Crystal & Case & Functional & Remark & Result \\
\hline
α-cristobalite SiO2(101) with 4.9 single silanols per nm² & reaction O-WF5* + HCOOH → O-WF4(O2CH)* + HF (co-reactant's ligand exchange; following O-H* + WF6 → O-WF5* + HF; the grafted W is bonded to one O of the surface), 1.63 nm² cell & transition-state theory on r2SCAN+rVV10 & this method missed its lab check on barriers; a higher saddle may lie on the way; the products lie above the transition state & log10 k for the surface reaction of the adsorbed reactant (k in s⁻¹, 300 °C) 2.9; log10 k for the surface reaction of the adsorbed reactant (k in s⁻¹, 400 °C) 4.2 \\
amorphous Si3N4 surface terminated with 4.3 NH2 and 4.3 NH per nm² & etch step (*N)3Si(OH) + H2O(g) + H2O(g) → (*N)2Si(OH)2 + *NH + H2O(g) (H2O breaking the Si-N back bond, with a second H2O as the proton's relay), at the Si that starts bonded to O at 1.65, N at 1.73, N at 1.78 and N at 1.79 Å, whose 1.78 Å bond breaks, 1.16 nm² cell & transition-state theory on r2SCAN+rVV10 & this method missed its lab check on barriers; a higher saddle may lie on the way; its edge-sharing tetrahedra may be unusually reactive; one patch of a glass that a learned potential made; one site of one small amorphous model; the surface is metastable, as it has a lower form & log₁₀ of the surface reaction rate constant k (s⁻¹) from the adsorbed state at 25 °C -13.8; log₁₀ of the surface reaction rate constant k (s⁻¹) from the adsorbed state at 250 °C -3.0; log₁₀ of the surface reaction rate constant k (s⁻¹) from the adsorbed state at 600 °C 2.7 \\
hydroxylated (110) face of rutile SnO2 with 4.7 terminal OH and 4.7 bridging OH per nm² & reaction O-H* + O-SnI3* → (O)2SnI2* + HI (later ligand exchange; following O-H* + SnI4 → O-SnI3* + HI; the grafted Sn is bonded to one O and one OH of the surface), 1.29 nm² cell & transition-state theory on RPBE//r2SCAN+rVV10 & r2SCAN+rVV10 missed its lab check on barriers; a lower path may exist; sensitive to the slab's thickness; the saddle may be that of another motion & common logarithm of the reaction rate constant over the barrier (s⁻¹) at T = 100 °C -0.8; common logarithm of the reaction rate constant over the barrier (s⁻¹) at T = 200 °C 2.1; common logarithm of the reaction rate constant over the barrier (s⁻¹) at T = 300 °C 4.1; common logarithm of the reaction rate constant over the barrier (s⁻¹) at T = 400 °C 5.5 \\
monoclinic-phase HfO2(-111) with no adsorbates & reaction SiCl3* → SiCl2* + Cl* (further dissociation; following Si2Cl6 → SiCl3* + SiCl3*; the grafted Si is bonded to one O of the surface; SiCl3 = trichlorosilyl), 1.31 nm² cell & transition-state theory on RPBE//r2SCAN+rVV10 & not checked against measurements; this method's largest rise lies between other states & common logarithm of the reaction rate constant over the barrier (s⁻¹) at T = 100 °C -2.9; common logarithm of the reaction rate constant over the barrier (s⁻¹) at T = 200 °C 0.2; common logarithm of the reaction rate constant over the barrier (s⁻¹) at T = 300 °C 2.3; common logarithm of the reaction rate constant over the barrier (s⁻¹) at T = 400 °C 3.7 \\
otherwise clean silicon (001)-(2×1) surface & reaction SnH3* → SnH2* + H* (decomposition of an adsorbed fragment; the group's H moves to a surface Si atom that is three or more bonds from its site, and its Sn atom bonds to a surface Si atom that is two bonds from its site) at the two atoms of one dimer (Si-SnH3 and Si-H), 2.36 nm² cell & transition-state theory on r2SCAN+rVV10 & this method missed its lab check on barriers; a state with two lone dangling bonds may have a lower, spin-polarized form & common logarithm of the reaction rate constant over the barrier (s⁻¹) at T = 400 °C 10.7; common logarithm of the reaction rate constant over the barrier (s⁻¹) at T = 600 °C 11.0; common logarithm of the reaction rate constant over the barrier (s⁻¹) at T = 800 °C 11.2; common logarithm of the reaction rate constant over the barrier (s⁻¹) at T = 1000 °C 11.3 \\
otherwise clean germanium (001)-(2×1) surface & reaction GaCH3* → Ga* + CH3* (decomposition of an adsorbed fragment; the group's CH3 moves to a surface Ge atom that is three or more bonds from its site) bridging neighbouring atoms of two dimers in one row (Ge and Ge), 2.56 nm² cell & transition-state theory on rev-vdW-DF2//r2SCAN+rVV10 & r2SCAN+rVV10 missed its lab check on barriers & common logarithm of the reaction rate constant over the barrier (s⁻¹) at T = 300 °C 7.7; common logarithm of the reaction rate constant over the barrier (s⁻¹) at T = 400 °C 8.4; common logarithm of the reaction rate constant over the barrier (s⁻¹) at T = 500 °C 8.9 \\
(100)-oriented Si0.5Ge0.5 with every surface dimer passivated as Si–OH and Ge–H, on alternate sides of the dimer row & etch step (*Ge)(*GeH)(*Si)Si(OH) + H2O(g) + H2O(g) → (*Ge)(*Si)Si(OH)2 + *GeH2 + H2O(g) (H2O breaking the Si-Ge dimer bond, with a second H2O as the proton's relay), at the Si that starts bonded to O at 1.66, Si at 2.36, Ge at 2.40 and Ge at 2.46 Å, whose 2.46 Å bond breaks, 1.22 nm² cell & transition-state theory on RPBE//r2SCAN+rVV10 & r2SCAN+rVV10 missed its lab check on barriers; a higher saddle may lie on the way; one random arrangement of the alloy & log₁₀ of the surface reaction rate constant k (s⁻¹) from the adsorbed state at 25 °C -9.9; log₁₀ of the surface reaction rate constant k (s⁻¹) from the adsorbed state at 250 °C -1.1; log₁₀ of the surface reaction rate constant k (s⁻¹) from the adsorbed state at 600 °C 3.6 \\
hydroxylated hexagonal La2O3(0001) surface with 10.0 OH/nm² & reaction O-H* + O-AlEt2* → (O)2AlEt* + C2H6 (later ligand exchange; following O-H* + AlEt3 → O-AlEt2* + C2H6; the grafted Al is bonded to one O and one OH of the surface), 1.20 nm² cell & transition-state theory on RPBE//r2SCAN+rVV10 & r2SCAN+rVV10 missed its lab check on barriers; may be largely strain; other bonds change too & common logarithm of the reaction rate constant over the barrier (s⁻¹) at T = 100 °C 2.7; common logarithm of the reaction rate constant over the barrier (s⁻¹) at T = 200 °C 4.9; common logarithm of the reaction rate constant over the barrier (s⁻¹) at T = 300 °C 6.3; common logarithm of the reaction rate constant over the barrier (s⁻¹) at T = 400 °C 7.3 \\
AlN(10-10) with coadsorbed OH (one on each surface Al) and H (one on each surface N) & etch step *Al + *OH + HF(g) + HF(g) → *Al-F + HF(g) + H2O(g) (HF turning OH into H2O, with a second HF as the proton's relay), 0.93 nm² cell & transition-state theory on r2SCAN+rVV10 & not checked against measurements; the products lie above the transition state; the surface is metastable, as it has a lower form & log₁₀ of the surface reaction rate constant k (s⁻¹) from the adsorbed state at 25 °C 5.3; log₁₀ of the surface reaction rate constant k (s⁻¹) from the adsorbed state at 250 °C 8.2; log₁₀ of the surface reaction rate constant k (s⁻¹) from the adsorbed state at 600 °C 9.6 \\
otherwise uncovered (110) surface of GaSb & reaction C2H5* + H* → C2H6(g) (recombinative desorption) at two bonded surface atoms (Ga-C2H5 and Sb-H), 1.58 nm² cell & transition-state theory on r2SCAN+rVV10 & this method missed its lab check on barriers & common logarithm of the reaction rate constant over the barrier (s⁻¹) at T = 400 °C 3.6; common logarithm of the reaction rate constant over the barrier (s⁻¹) at T = 550 °C 5.3; common logarithm of the reaction rate constant over the barrier (s⁻¹) at T = 700 °C 6.4 \\